Calculated properties

[PBEsol] Cu3NaO2 in R-3m: average electron effective mass = 3.25 m_0
[PBEsol] AlIn4Sr5 in P4/mmm: D_calc = 4.880 g cm⁻³, mean nearest-neighbor separation = 3.433 angstrom, unit cell dimension a = 3.981 angstrom, average distance from the In site to its first coordination shell = 3.600 angstrom